Ir-Au compound IrAu8 in I4/mmm, (1 1 0) surface plane, slab thickness = 12.2 Å / hybrid DFT (HSE06) / workfunction: 5.06 eV
Ba-Pd-Bi compound BaPd2Bi3 in R-3m, Va_Pd^{0} center (next to 6 Bi), 24-atom supercell / hybrid DFT (HSE06) / DOS within ~0.4 eV of E_F: 0.311 states/eV per atom
ZrTi2GeO8 in Cmm2, Ti_Ge^{0} center, 48-atom supercell / optB88-vdW / theoretical width of the largest electronic gap close to E_F: 1.737 eV / theoretical E_gap (HOMO-LUMO): 1.737 eV
Ca2LaZn3 in P4/mmm, (110) surface, 10.2 Å film / r²SCAN+SOC / workfunction: 2.97 eV
Cs2Tl3I5 in C2/m / hybrid DFT (HSE06) / theoretical bandgap energy: 3.55 eV
Ca-Pt-Zn-Sn compound Ca2Pt4ZnSn3 in P-4m2 / DFT (r2SCAN) / a-axis lattice constant: 4.419 Å / lattice parameter c: 10.96 Å
hafnium tin selenide (Hf2SnSe6) in C2/m, isolated sheet, 2-layer / optB88-vdW / cleavage energy: 0.36 J/m2
Heusler Co2MnGa in Fm-3m, Zn_Co center, 1-in-16 replacement / DFT (r2SCAN) / substitutional energy: 0.04 eV
Au-Ag-Zn compound Au2AgZn4 in R-3m, (10-11) surface plane, slab thickness = 7.4 Å / DFT (PBEsol) / surface energy γ: 1.11 J/m2
scandium gallium aluminum nitride (Sc2GaAlN4) in C2/m, (0 1 0) surface plane, slab thickness = 7.7 Å / EV93 / ionization potential (IP): 3.41 eV
calcium magnesium selenide (Ca2MgSe3) in Immm, (1 0 0) surface plane, slab thickness = 4.0 Å / r²SCAN+D3(BJ)-ATM / ionization potential (IP): 5.14 eV
Ru-Ir compound RuIr3 in I4/mmm, Co_Ir center (site 2 of 2), 1-in-24 replacement / DFT (PBEsol) / DOS within ~0.4 eV of E_F: 0.904 states/eV per atom / near-E_F spin polarization: -0.82 % / total magnetization of the cell: 1.617 Bohr magnetons / maximum atom-resolved spin moment: 1.147 Bohr magnetons
TiSnSSe3 in P3m1, neutral Se-on-S antisite (next to 3 Ti), 36-atom cell / rVV10 / DOS within ~0.4 eV of E_F: 0.304 states/eV per atom
Y5ScP2As3Sb in Cm / r²SCAN-L / DOS within ~0.4 eV of E_F: 0.108 states/eV per atom
CaPdAgSi2, (100) film, about 10 Å thick, with Au for the outermost Ag / DFT (r2SCAN) / DOS within ~0.2 eV of E_F: 0.464 states/eV per atom
Mo-Ni-Al compound MoNiAl10 in R-3, Rh_Ni center, 1-in-4 replacement / hybrid DFT (HSE06) / substitutional energy: -1.90 eV
SrNiSi in P4/nmm, neutral Ni vacancy, 24-atom cell / HSE12s / DOS within ~0.4 eV of E_F: 0.464 states/eV per atom
Hf2CSi in P63/mmc, (11-20) surface plane, slab thickness = 8.1 Å / DFT (LDA) / workfunction: 3.69 eV
cesium lead telluride (Cs2PbTe2) in C2/c, P_Te center, 1-in-12 replacement / AM05 / total magnetization of the cell: 0.997 Bohr magnetons / maximum atom-resolved spin moment: 0.289 Bohr magnetons
Zr4InGeN2 in P-6m2 / DFT (PBEsol) / theoretical bandgap energy: 0.00 eV
gadolinium palladium antimonide (GdPdSb) in P63mc / DFT (PBEsol) / a-axis lattice constant: 4.559 Å / lattice parameter c: 7.357 Å / theoretical density: 9.668 g cm⁻³ / mean nearest-neighbour (NN) spacing: 2.798 Å / separation of the closest pair of atoms: 2.728 Å
Pt-Cu compound PtCu3 in I4/mmm, (1 0 0) surface plane, slab thickness = 3.7 Å / GAM (remark: doubtful: it includes the strain energy of another functional's geometry) / surface energy γ: 1.54 J/m2
Heusler NbRu2Al, Co_Ru center, 1-in-16 replacement / N12 (remark: doubtful) / DOS within ~0.4 eV of E_F: 0.259 states/eV per atom
AuAsTe4 in C2/m / DFT (r2SCAN) / separation of the closest pair of atoms: 2.842 Å
InSbSSe2 in P3m1 / PET-OMat-S+D3(BJ) (machine-learned potential) (remark: without LO-TO splitting) / ω_max(Γ): 222 1/cm
Fe-Ni-Al compound FeNi6Al in P4/mmm / PBEsol+DMFT / theoretical bandgap energy: 0.00 eV
rhombohedral perovskite BiAlO3, Te_Al center, 1-in-8 replacement / DFT (r2SCAN) / total magnetization of the cell: 1 Bohr magnetons / maximum atom-resolved spin moment: 0.168 Bohr magnetons
MnTa2S6 in C2/m, sheet, 2 layers / SOGGA / DOS within ~0.2 eV of E_F: 0.308 states/eV per atom / near-E_F spin polarization: -62.09 % / maximum atom-resolved spin moment: 1.567 Bohr magnetons
Ru-Co-Ni-Al compound RuCoNi2Al4 in P4/mmm, Ir_Ru center, 1-in-4 replacement / DFT (PBEsol) / DOS within ~0.4 eV of E_F: 0.435 states/eV per atom / near-E_F spin polarization: -3.47 % / total magnetization of the cell: 2.269 Bohr magnetons / maximum atom-resolved spin moment: 0.485 Bohr magnetons
Sr-Pt-Pd compound Sr2PtPd3 in R-3m, Zn_Pt center, 1-in-4 replacement / DFT (LDA) (remark: doubtful: it includes the strain energy of another functional's geometry) / substitutional energy: 0.48 eV
zirconium titanium niobium nitride (Zr3TiNb3N8) in R-3m, Va_Zr^{0} center, 30-atom supercell, elemental reference states / hybrid DFT (HSE06) (remark: doubtful: it includes the strain energy of another functional's geometry) / E_f: 3.48 eV
copper aluminum chloride (CuAlCl4) in I-4, Zn_Cu center, dopant: Zn, 20% / TASK / total magnetization of the cell: 0.998 Bohr magnetons / maximum atom-resolved spin moment: 0.489 Bohr magnetons